First-principles data

When a F–F defect pair (FO–FO) in magnesium monoxide (charge +1, spin 1/2, about D2h symmetry, nucleus: Mg with 5 O at 2.04 to 2.10 Å and 1 F at 2.19 Å, 3.09 Å from the atom with the most spin, mean of 4 alike) is calculated with HSE06 (remark: this charge is never the stable one; the isotropic part lacks core polarization), the ²⁵Mg principal hyperfine coupling constant of smallest magnitude is -10.1 MHz, the ²⁵Mg principal hyperfine coupling constant of intermediate magnitude is -10.1 MHz and the ²⁵Mg HFC principal component A_ii (largest in magnitude) is -11.2 MHz.